Calculated properties

[r2SCAN] Rh2NiSe6 (space group C2/m, monoclinic): electronic density of states near the Fermi level (within about 0.2 eV) = 0.385 states/eV per atom